| Compound | Space group | Theory | Bulk modulus B$_{0}$ [GPa] |
|---|---|---|---|
| Ba$_{3}$Ti$_{3}$O$_{8}$ | Cmcm | r2SCAN | 120 |
| MgCoO$_{2}$ | P2$_{1}$/m | r²SCAN+U+rVV10 | 183 |
| Ca$_{7}$Mg(O$_{2}$)$_{8}$ | P1 | PBEsol | 96 |
| Na5YO4 | Pbca | r²SCAN+rVV10 | 53 |
| Y3AsSe2 | Immm | r²SCAN+rVV10 | 85 |
| Sm$_{2}$MnTiO$_{6}$ | P2$_{1}$/c | r²SCAN+U | 173 |
| CoAs$_{2}$O$_{6}$ | P$\bar{3}$1m | r²SCAN+U | 169 |
| cubic boron antimonide | - | r2SCAN | 105 |